Simulation summary

According to r2SCAN, TiCu5Zn2 in I4/mmm has a reflectance (λ = 450 nm) of 59 %, a reflectance (λ = 550 nm) of 54 %, a reflectance (λ = 633 nm) of 52 % and a reflectance (λ = 650 nm) of 51 %.
At the r2SCAN level, Pd6ZnSb in P4/mmm shows a reflectance (λ = 450 nm) of 62 %, a reflectance (λ = 550 nm) of 60 %, a reflectance (λ = 633 nm) of 65 % and a reflectance (λ = 650 nm) of 65 %.
According to r2SCAN, MnFeIr2 in P4/mmm has a reflectance (λ = 450 nm) of 67 %, a reflectance (λ = 550 nm) of 69 %, a reflectance (λ = 633 nm) of 63 % and a reflectance (λ = 650 nm) of 63 %.
According to r2SCAN, Sc6GeSe2S3 in C2/m has a reflectance (λ = 450 nm) of 32 %, a reflectance (λ = 550 nm) of 31 %, a reflectance (λ = 633 nm) of 27 % and a reflectance (λ = 650 nm) of 26 %.